HSE06 with spin–orbit coupling run on Ge/Si0.25Ge0.6875Sn0.0625 on a (110) Si0.5Ge0.5 substrate finished: conduction band offset of Si0.25Ge0.6875Sn0.0625 with respect to Ge = -0.0904 eV, valence band offset of Ge with respect to Si0.25Ge0.6875Sn0.0625 = 0.0856 eV, calculated band gap of Ge = 0.548 eV, calculated band gap of Si0.25Ge0.6875Sn0.0625 = 0.543 eV
HSE06 with spin–orbit coupling run on Cd0.875Zn0.125Te/Cd0.375Mg0.625Se0.125Te0.875 on a (001) Zn0.25Cd0.75Te substrate finished: conduction band offset of Cd0.375Mg0.625Se0.125Te0.875 with respect to Cd0.875Zn0.125Te = 0.358 eV, valence band offset of Cd0.875Zn0.125Te with respect to Cd0.375Mg0.625Se0.125Te0.875 = 0.499 eV, calculated band gap of Cd0.875Zn0.125Te = 1.30 eV, calculated band gap of Cd0.375Mg0.625Se0.125Te0.875 = 2.16 eV
HSE06 with spin–orbit coupling run on Cd0.5625Mg0.4375S/ZnSe0.75Te0.25 on Zn0.6875Cd0.3125Se(110) finished: conduction band offset of ZnSe0.75Te0.25 with respect to Cd0.5625Mg0.4375S = 0.225 eV, valence band offset of Cd0.5625Mg0.4375S with respect to ZnSe0.75Te0.25 = -1.30 eV, calculated band gap of Cd0.5625Mg0.4375S = 2.96 eV, calculated band gap of ZnSe0.75Te0.25 = 1.88 eV
HSE06 with spin–orbit coupling run on Zn0.5Mg0.5S0.1875Se0.8125/ZnSe on a (001) ZnSe substrate finished: conduction band offset of ZnSe with respect to Zn0.5Mg0.5S0.1875Se0.8125 = -0.182 eV, valence band offset of Zn0.5Mg0.5S0.1875Se0.8125 with respect to ZnSe = -0.475 eV, calculated band gap of Zn0.5Mg0.5S0.1875Se0.8125 = 2.98 eV, calculated band gap of ZnSe = 2.32 eV
HSE06 with spin–orbit coupling run on Ga0.375In0.625As/In0.4375Al0.5625As0.75Sb0.25 on a (001) In0.5Al0.5As substrate finished: conduction band offset of In0.4375Al0.5625As0.75Sb0.25 with respect to Ga0.375In0.625As = 0.735 eV, valence band offset of Ga0.375In0.625As with respect to In0.4375Al0.5625As0.75Sb0.25 = -0.0252 eV, calculated band gap of Ga0.375In0.625As = 0.540 eV, calculated band gap of In0.4375Al0.5625As0.75Sb0.25 = 1.25 eV
HSE06 with spin–orbit coupling run on Zn0.625Cd0.375S0.625Se0.375/Hg0.3125Zn0.6875S0.6875Se0.3125 on a (110) ZnSe substrate finished: conduction band offset of Hg0.3125Zn0.6875S0.6875Se0.3125 with respect to Zn0.625Cd0.375S0.625Se0.375 = -0.388 eV, valence band offset of Zn0.625Cd0.375S0.625Se0.375 with respect to Hg0.3125Zn0.6875S0.6875Se0.3125 = -0.158 eV, calculated band gap of Zn0.625Cd0.375S0.625Se0.375 = 2.32 eV, calculated band gap of Hg0.3125Zn0.6875S0.6875Se0.3125 = 1.77 eV
HSE06 with spin–orbit coupling run on In0.125Al0.375Ga0.5As/AlAs on a (001) AlAs substrate finished: conduction band offset of AlAs with respect to In0.125Al0.375Ga0.5As = -0.115 eV, valence band offset of In0.125Al0.375Ga0.5As with respect to AlAs = 0.437 eV, calculated band gap of In0.125Al0.375Ga0.5As = 1.67 eV, calculated band gap of AlAs = 1.99 eV
a dielectric-dependent hybrid with spin–orbit coupling run on PbHfO3/PbSn0.25Hf0.75O3 on a (001) PbHfO3 substrate (remark: this method failed a lab check: barrier for electrons) finished: conduction band offset of PbSn0.25Hf0.75O3 with respect to PbHfO3 = -0.0827 eV
HSE06 with spin–orbit coupling run on AlSb0.125As0.875/In0.8125Al0.1875As0.8125Sb0.1875 on a (001) InP substrate finished: conduction band offset of In0.8125Al0.1875As0.8125Sb0.1875 with respect to AlSb0.125As0.875 = -0.566 eV, valence band offset of AlSb0.125As0.875 with respect to In0.8125Al0.1875As0.8125Sb0.1875 = -0.479 eV, calculated band gap of AlSb0.125As0.875 = 1.54 eV, calculated band gap of In0.8125Al0.1875As0.8125Sb0.1875 = 0.492 eV
HSE06 with spin–orbit coupling run on Hg0.6875Mg0.3125Te/MgTe on CdTe(110) finished: conduction band offset of MgTe with respect to Hg0.6875Mg0.3125Te = 1.56 eV, valence band offset of Hg0.6875Mg0.3125Te with respect to MgTe = 0.813 eV, calculated band gap of Hg0.6875Mg0.3125Te = 0.521 eV, calculated band gap of MgTe = 2.89 eV
HSE06 with spin–orbit coupling run on Ga0.3125In0.6875As/Al0.3125Ga0.6875As0.5Sb0.5 on a (001) InP substrate finished: conduction band offset of Al0.3125Ga0.6875As0.5Sb0.5 with respect to Ga0.3125In0.6875As = 0.863 eV, valence band offset of Ga0.3125In0.6875As with respect to Al0.3125Ga0.6875As0.5Sb0.5 = -0.189 eV, calculated band gap of Ga0.3125In0.6875As = 0.477 eV, calculated band gap of Al0.3125Ga0.6875As0.5Sb0.5 = 1.15 eV
a dielectric-dependent hybrid with spin–orbit coupling run on Na0.5K0.5TaO3/LaLu0.75Sc0.25O3 on a (001) BiScO3 substrate (remark: this method failed a lab check: barrier for electrons) finished: conduction band offset of LaLu0.75Sc0.25O3 with respect to Na0.5K0.5TaO3 = 3.00 eV
HSE06 with spin–orbit coupling run on Ga0.6875In0.3125Sb/Al0.625In0.375Sb on a (001) InAs substrate finished: conduction band offset of Al0.625In0.375Sb with respect to Ga0.6875In0.3125Sb = 0.517 eV, valence band offset of Ga0.6875In0.3125Sb with respect to Al0.625In0.375Sb = 0.265 eV, calculated band gap of Ga0.6875In0.3125Sb = 0.362 eV, calculated band gap of Al0.625In0.375Sb = 1.14 eV
HSE06 with spin–orbit coupling run on In0.1875Al0.125Ga0.6875As0.625P0.375/GaAs on GaAs(001) finished: conduction band offset of GaAs with respect to In0.1875Al0.125Ga0.6875As0.625P0.375 = -0.135 eV, valence band offset of In0.1875Al0.125Ga0.6875As0.625P0.375 with respect to GaAs = -0.206 eV, calculated band gap of In0.1875Al0.125Ga0.6875As0.625P0.375 = 1.64 eV, calculated band gap of GaAs = 1.30 eV
HSE06 with spin–orbit coupling run on AlSb0.25P0.75/Al0.4375Ga0.5625As0.5P0.5 on a (001) GaAs substrate finished: conduction band offset of Al0.4375Ga0.5625As0.5P0.5 with respect to AlSb0.25P0.75 = 0.302 eV, valence band offset of AlSb0.25P0.75 with respect to Al0.4375Ga0.5625As0.5P0.5 = 0.0570 eV, calculated band gap of AlSb0.25P0.75 = 1.50 eV, calculated band gap of Al0.4375Ga0.5625As0.5P0.5 = 1.86 eV
HSE06 with spin–orbit coupling run on Al0.25In0.75As/InAs on a (001) Al0.25In0.75As substrate finished: conduction band offset of InAs with respect to Al0.25In0.75As = -0.336 eV, valence band offset of Al0.25In0.75As with respect to InAs = -0.200 eV, calculated band gap of Al0.25In0.75As = 0.851 eV, calculated band gap of InAs = 0.316 eV